First-principles data

At the HSE06 level, SnSc₂Se₂S₂ (space group Cm) shows an electron effective mass of 0.39 mₑ.
At the WC level, Mg₂Cd₂S₃Se (space group Pmm2) shows an electron effective mass of 0.17 mₑ.
At the rSCAN level, CuAgZnSiS4 (space group I-4) shows an electron effective mass of 0.23 mₑ.
According to TASK, AlInMgO₄ (space group R3m) has an electron effective mass of 0.39 mₑ.
According to r2SCAN, AuSiAs (space group R3m) has an electron effective mass of 0.18 mₑ.
At the HLE17 level, Ba₆GeO₈ (space group Fm3̄m) shows an electron effective mass of 0.51 mₑ.
According to PBEsol, RbCd2BO3Cl2 (space group R32) has an electron effective mass of 0.51 mₑ.
According to r2SCAN, Al₂B₆N₅P₃ (space group P3m1) (remark: doubtful) has an electron effective mass of 0.66 mₑ.
At the mBEEF level, Zr₂MgO₅ (space group Cmcm) shows an electron effective mass of 1.54 mₑ.
According to r2SCAN+D3(BJ)-ATM, Li₂RbCsS₂ (space group P4mm) (remark: doubtful) has an electron effective mass of 0.67 mₑ.
At the PBEsol level, Sc₄ZnCdO₈ (space group F4̄3m) shows an electron effective mass of 0.38 mₑ.
According to PBEsol, Ba4Tl3InP4 (space group Cm) (remark: doubtful) has an electron effective mass of 1.07 mₑ.